Simulation summary

La5Si3 (space group I4/mcm) by DFT-HSE06 -> spin moment of La 0.35 μB